First-principles data

Pd3Al2 [I4/mmm, #139] by r²SCAN-L (remark: doubtful: it includes the strain energy of another functional's geometry) => formation energy per atom -0.78 eV atom⁻¹
Ba3Al2MoO9 [P-3m1, #164] by DFT (r2SCAN) => cell volume per atom 12.4 Å³ per atom
ordered CdSe0.5Te0.5 [P-4m2, #115], uniaxial strain ∥ [001]: -1.5% by hybrid DFT (HSE06) => cell volume per atom 32.0 Å³ per atom
NiAuTe [F-43m, #216], cell parameters taken from NiCuTe by DFT (PBEsol) (remark: without LO-TO splitting) => maximum zone-center phonon frequency (no LO-TO splitting) 251 cm-1
ordered ZnS0.5Se0.5 [P3m1, #156], under biaxial strain of +1% in the (0001) plane, other dimensions fixed by DFT (PBEsol) => strain-induced change in total energy 1.828 meV/atom, mean in-plane stress (negative in compression) 1.617 GPa
La2Al2SeS3 [Pm] by DFT (r2SCAN) => effective mass of electrons 0.45 mₑ
AgSbS [C2/m] by hybrid DFT (HSE06) => cell volume per atom 25.6 Å³ per atom
CaAuZn2 [R3m, #160] by PET-MAD-S 1.6 (machine-learned potential) => formation energy per atom -0.44 eV atom⁻¹